Computed values

Crystal  Symmetry  System  Method  Volume [Å³ per atom]
ordered Hg$_{0.4}$Mg$_{0.6}$S$_{0.8}$Se$_{0.2}$  R3m  -  WC  25
Pt$_{3}$CuNiAl$_{3}$  I4mm  biaxial ε$_{∥}$ = +1%, (100) plane  EAM (force field)  14
SiSb4Te7  P-3m1  -1.2% biaxial strain in the (0001) plane  rev-vdW-DF2  31
Al3S2  R-3m  -  BEEF-vdW  17